Calculations on HfZrZnIn [I4/mmm, no. 139] (at 5 GPa) with r2SCAN+D3(BJ)-ATM yield a calculated band-gap energy of 0.00 eV.

Calculations on Fr2Ga2Sb2O [C2/m, no. 12] with r2SCANh yield a calculated band-gap energy of 0.95 eV.

Calculations on FrPtF6 [R-3m, no. 166] (+2% biaxial strain in the (0001) plane, other dimensions held) with hybrid DFT (HSE06) yield a calculated band-gap energy of 0.00 eV.

With HSE06+D3(BJ), we obtain for SnPt2Se6 [P-3m1, no. 164] (+1.5% biaxial strain in the (0001) plane, other dimensions held) a calculated band-gap energy of 0.00 eV.